Computed values

At the harmonic transition-state theory on RPBE//rev-vdW-DF2 level, HCOOH* → HCO* + OH* on CO-precovered Ir(211) (9.1 CO/nm²) (A = 1.09 nm²) (remark: the reactant is unbound in this method, so this means little) shows a log10 of the rate constant of the forward reaction in s⁻¹ at 200 °C of -2.4, a log10 of the rate constant of the forward reaction in s⁻¹ at 300 °C of 0.3 and a log10 of the rate constant of the forward reaction in s⁻¹ at 400 °C of 2.2.
According to RPBE//rev-vdW-DF2, cleavage of SiH<sub>2</sub>I<sub>2</sub>* into SiHI<sub>2</sub>* + H* on a CoSi<sub>2</sub>(111) slab terminated by Si and pre-covered by 1.3 diisopropylacetamidinate per nm² (1.49 nm² cell, iPr-amd: N,N'-diisopropylacetamidinate) (remark: the barrier may be too low, as DFT didn't follow the whole path) has an activation energy of the reverse reaction from the separately adsorbed products of 1.46 eV and a transition-state energy referenced to the vapor-phase reactant of 1.86 eV.
At the optB86b-vdW on r²SCAN geometries level, the Cd<sub>i</sub> defect in NiSi<sub>2</sub> (#225) (remark: not checked against measurements; it pushes an atom of Si off its site) shows an E<sub>sol</sub>(Cd) vs. bulk Cd of 4.41 eV.
At the r²SCAN+rVV10 level, the etch step I(g) → I (on its neighbour Si), with the surface's Si-Si (the named bond) parted, and Si-H formed (the first reaction of I• near the Si-Si dimer bond of (*Si)2(*SiH)SiI) on H-terminated Si(100)-(2×1), one H per dimer atom (cell area 1.18 nm²) (remark: without the halogen atom's spin-orbit coupling) shows a zero-point correction to ΔE<sub>r</sub>, infinitely separated reactants to product of -0.07 eV.